With GGA-PBEsol, we obtain for the Al adatom on the Al/Li-terminated L1_2 Al₃Li(111) surface (top atoms shifted to the lowest form found in the cut's own cell) (remark: the same calculation in r2SCAN missed its lab check on pure metals' adatoms; its lowest form is Al on Li's site plus Li adatom; this form of the face wouldn't be stable in equilibrium) a migration energy along [10-1] of 1.09 eV, an E_f + E_m, diffusion ∥ [10-1], stoichiometric, 300 °C of 1.47 eV, a hopping barrier along [10-1] measured from the deepest metastable state on the hop path of 0.67 eV, a migration barrier perpendicular to [10-1] of 1.09 eV, an activation energy Q for diffusion transverse to [10-1], formation plus migration, at exact stoichiometry and 300 °C of 1.47 eV and a diffusion barrier across [10-1] measured from the lowest-energy metastable state on the pathway of 0.67 eV.
With r²SCAN, we obtain for complex of one Ru atom on an Si site and one Si vacancy in Ru₂Si [No. 62] (remark: this method missed its lab check on diffusion in compounds; its lowest form is Ru vacancy plus 2 × Ru on Si's site; a lower path may exist) a migration barrier along the a axis of 3.78 eV, a Q_a (E_f + E_m), stoichiometric crystal at 300 °C of 6.92 eV, a migration barrier along the a axis relative to the lowest metastable state on the path of 3.49 eV, an activated-state energy for defect transport in the a direction, measured from the unreconstructed structure of 3.17 eV, a b-axis migration barrier of 3.69 eV and an activation energy for diffusion along b (formation + migration), stoichiometric crystal at 300 °C of 6.84 eV.
Calculations on diffusion of the interstitial Cu along the Σ3 (112)[1-10] symmetric tilt grain boundary in rock-salt TiN with r²SCAN (remark: not checked against measurements) yield a migration energy along [1-10] of 1.88 eV.
Calculations on diffusion of interstitial Co in vanadium(III) nitride [No. 187] with optB86b-vdW on r2SCAN geometries (remark: not checked against measurements) yield an activation energy for migration in three dimensions of 2.63 eV and a solution energy at the highest saddle point, relative to bulk Co of 9.73 eV.
Calculations on N migration by the interstitial mechanism in HfO2 [Pca21] (path: the lowest for long-range travel along one line, charge -3) with HSE (remark: depends on the cell's size; not checked against measurements) yield a migration energy of 1.43 eV.
Calculations on diffusion of the Mo vacancy along the (103)[010] symmetric tilt grain boundary in C11b MoSi2 with r²SCAN (remark: not checked against measurements) yield a migration energy along [010] of 4.33 eV, a migration energy along [-301] of 7.32 eV, an excess migration barrier over bulk for the easiest direction of -1.58 eV and a migration barrier in the easiest direction minus the bulk's, plus the segregation energy of -2.54 eV.
With GGA-PBEsol, we obtain for the Al vacancy on Al-terminated D022 Al3Nb(103) (ideal cut, lowest-energy termination) (remark: the same calculation in r2SCAN missed its lab check on pure metals' adatoms; uses lower magnetic states in which it wasn't relaxed; this ideal face wouldn't be stable in equilibrium) a migration energy along [010] of 0.83 eV, an E_f + E_m, diffusion ∥ [010], stoichiometric, 300 °C of 1.06 eV, a migration barrier perpendicular to [010] of 1.59 eV and an activation energy Q for diffusion transverse to [010], formation plus migration, at exact stoichiometry and 300 °C of 1.82 eV.
Calculations on diffusion of interstitial vanadium in wurtzite aluminium nitride (path: the lowest for long-range travel within one plane, charge +2) with r²SCAN (remark: depends on the cell's size; not checked against measurements) yield a migration energy of 2.67 eV.
With r²SCAN, we obtain for the Rh vacancy at the Si-terminated RhSi(011) surface (MnP structure) (ideal cut, lowest-energy termination) (remark: this method missed its lab check on pure metals' adatoms; a lower path may exist) a migration energy along [100] of 2.02 eV, an E_f + E_m, diffusion ∥ [100], stoichiometric, 300 °C of 3.42 eV, a migration barrier perpendicular to [100] of 2.15 eV and an activation energy Q for diffusion transverse to [100], formation plus migration, at exact stoichiometry and 300 °C of 3.56 eV.
With GGA-PBEsol, we obtain for the Al adatom on Al/Ru-terminated Os2Al3-type Ru2Al3(112) (ideal cut, lowest-energy termination) (remark: the same calculation in r2SCAN missed its lab check on pure metals' adatoms; a lower path may exist; this ideal face wouldn't be stable in equilibrium; uses lower magnetic states in which it wasn't relaxed) a migration barrier perpendicular to [-110] of 1.60 eV.
Calculations on diffusion of the Ni vacancy along the coincidence interface of NiAl(110) with Ru(0001) (matched at 8:15 surface cells, rotated by 30°, Ru strained by -0.2% and -2.2%) with RPBE (remark: the same calculation in r2SCAN missed its lab check; an idealized interface) yield a migration energy along [001] of 1.72 eV.
Calculations on diffusion of the O self-interstitial along the (10-14) twin boundary in corundum Al2O3 (charge -2) with r²SCAN (remark: not checked against measurements; no finite-size charge correction; the two grains differ in potential) yield a migration energy along [-12-10] of 1.59 eV, a migration energy along [-2021] of 1.26 eV and an excess migration barrier over bulk for the easiest direction of 0.74 eV.
With GGA-PBEsol, we obtain for diffusion of the W vacancy in bulk C11b WSi2 (remark: not checked against measurements) an E_m of 6.02 eV.
With GGA-PBEsol, we obtain for diffusion of the Al self-interstitial along the Σ9 (221)[1-10] symmetric tilt grain boundary in CsCl-type RuAl (remark: not checked against measurements) a migration energy along [11-4] of 3.73 eV.
With RPBE, we obtain for a V_{Si} center in yttrium monosilicide [No. 63] (remark: the same calculation in r2SCAN missed its lab check on diffusion in compounds; a lower path may exist) a migration barrier along the a axis of 3.87 eV, a Q_a (E_f + E_m), stoichiometric crystal at 300 °C of 5.80 eV, a b-axis migration barrier of 3.99 eV and an activation energy for diffusion along b (formation + migration), stoichiometric crystal at 300 °C of 5.91 eV.
With RPBE, we obtain for diffusion of interstitial Al along the Σ3(111)[1-10] symmetric tilt grain boundary of IrAl with the CsCl structure (remark: not checked against measurements; the defect's lowest form includes an antisite, and might come apart) a migration energy along [1-10] of 0.88 eV, a migration energy along [11-2] of 0.88 eV, an excess migration barrier over bulk for the easiest direction of 0.38 eV and a migration barrier in the easiest direction minus the bulk's, plus the segregation energy of -7.08 eV.
With r²SCAN, we obtain for V_{O}-mediated N_{O} diffusion in rutile germanium(IV) oxide [No. 136] (path: the lowest for long-range travel, charge +1) (remark: not checked against measurements) a migration energy of 2.58 eV.
With r²SCAN, we obtain for diffusion of the pair of substitutional Cl and a vacancy on Ni sites along the Σ3 (111)[1-10] symmetric tilt grain boundary in CsCl-type NiAl (remark: not checked against measurements; a lower path may exist) a migration energy along [1-10] of 2.63 eV, a migration energy along [11-2] of 2.63 eV, an excess migration barrier over bulk for the easiest direction of -0.40 eV and a migration barrier in the easiest direction minus the bulk's, plus the segregation energy of -2.81 eV.
Calculations on diffusion of interstitial Pt in ordered Hf₀.₅Zr₀.₅O₂ [No. 7] (an ordered alloy, path: the lowest for long-range travel along one line, charge +2) with r²SCAN (remark: not checked against measurements) yield a migration energy of 2.21 eV.
Calculations on diffusion of interstitial Ga in cassiterite (tin(IV) oxide) (path: the lowest for long-range travel along one line, charge +3) with HSE (remark: not checked against measurements) yield a migration energy of 0.11 eV, an activation volume for migration (positive when the barrier increases with pressure) of 2.2 Å³, a ∂E_m/∂ε_biax in the (001) plane, tensile strain positive of -23 meV/% and a dE_m/dε (uniaxial stress ∥ [100], tensile ε > 0) of -5 meV/%.
With r²SCAN, we obtain for vacancy-mediated Ti diffusion in nickel monosilicide [No. 62] (on Ni's site, paired with a vacancy of Ni, axes b < a < c) (remark: not checked against measurements; an upper bound; activation energies built on it missed their lab check) a migration energy along [010] of 2.13 eV, an upper limit on the migration energy for diffusion in all three dimensions of 2.70 eV and an E_saddle,max (solute hops) − E_min (solute–vacancy pair) of 0.88 eV.
With r²SCAN, we obtain for the Pt vacancy on Al/Pt-terminated fluorite PtAl2(110) (ideal cut) (remark: this method missed its lab check on pure metals' adatoms; a lower path may exist; may not be converged with the cell's size; this ideal face wouldn't be stable in equilibrium) a migration energy along [-110] of 1.58 eV and an E_f + E_m, diffusion ∥ [-110], stoichiometric, 300 °C of 2.57 eV.
With PBEsol on r2SCAN geometries, we obtain for Li migration by the vacancy mechanism in ZrN [Fm-3m] (on Zr's site, paired with a vacancy of Zr) (remark: not checked against measurements; activation energies built on it missed their lab check) an activation energy for migration in three dimensions of 3.48 eV and an E_saddle,max (solute hops) − E_min (solute–vacancy pair) of 1.33 eV.
Calculations on vacancy-mediated W diffusion in titanium(IV) carbide [No. 225] (on Ti's site, paired with a vacancy of Ti) with PBEsol on r2SCAN geometries (remark: not checked against measurements; a lower, disordered structure isn't counted; a lower path may be missing; activation energies built on it missed their lab check) yield an activation energy for migration in three dimensions of 5.63 eV and an E_saddle,max (solute hops) − E_min (solute–vacancy pair) of 5.31 eV.
With r²SCAN, we obtain for V_{Zn}-mediated Cu_{Zn} diffusion in wurtzite zinc monoxide (path: the lowest for long-range travel within one plane, charge -2) (remark: not checked against measurements) a migration energy of 1.10 eV.
With HSE06 on r2SCAN geometries, we obtain for Cu migration by the vacancy mechanism in MoC [P-6m2] (on C's site, paired with a vacancy of C) (remark: not checked against measurements; a hybrid on so coarse a k-mesh is unreliable in a metal; activation energies built on it missed their lab check) an E_m in the (001) plane of 1.92 eV.
With r²SCAN, we obtain for V_Al on the Al/Zr-terminated (001) surface of CrB-type ZrAl (ideal cut) (remark: this method missed its lab check on pure metals' adatoms; may include the magnetism of the slab's underside; this ideal face wouldn't be stable in equilibrium) a migration energy along [100] of 0.97 eV and an E_f + E_m, diffusion ∥ [100], stoichiometric, 300 °C of 1.60 eV.
With RPBE, we obtain for diffusion of interstitial Rh along the Σ3(112)[1-10] symmetric tilt grain boundary of RhAl with the CsCl structure (remark: not checked against measurements) a migration energy along [1-10] of 0.67 eV, a migration energy along [11-1] of 1.21 eV, an excess migration barrier over bulk for the easiest direction of 0.19 eV and a migration barrier in the easiest direction minus the bulk's, plus the segregation energy of -2.23 eV.
With GGA-PBEsol, we obtain for diffusion of interstitial S in β-gallium sesquioxide [No. 12] (path: the lowest for long-range travel along one line, charge +2) (remark: not checked against measurements) a migration energy of 0.93 eV.
With DD-r2SCAN, we obtain for V_{N}-mediated O_{N} diffusion in beta-trisilicon tetranitride (path: the lowest for long-range travel along one line, charge +2) (remark: the pair may not be bound; not checked against measurements) a migration energy of 5.14 eV.
With DD-PBE0, we obtain for diffusion of the Al interstitial or interstitialcy along the Σ5 (310)[001] symmetric tilt grain boundary in diamond-cubic Si (charge +1) (remark: not checked against measurements; no finite-size charge correction) a migration energy along [001] of 0.48 eV.
With RPBE, we obtain for complex of one Si atom on an Pt site and one Pt vacancy in diplatinum silicide [No. 139] (remark: the same calculation in r2SCAN missed its lab check on diffusion in compounds; a lower path may exist) a migration barrier in the basal plane of 0.68 eV, an activation enthalpy of diffusion perpendicular to c, ΔH_f + ΔH_m, at stoichiometry and 300 °C of 3.95 eV, a c-axis migration barrier of 1.01 eV and an activation energy for diffusion along c (formation + migration), stoichiometric crystal at 300 °C of 4.28 eV.